DFT results

HfTiSi2 (P2_1/m) was studied in revTPSS, where its near-Fermi-level density of states (DOS, window half-width ≈ 0.4 eV) equals 0.360 states/eV per atom. Within HSEsol, a SnPbSTe(11-20) slab (R3m) (4.4 Å thick) is found to have a calculated VBM–CBM gap of 1.80 eV.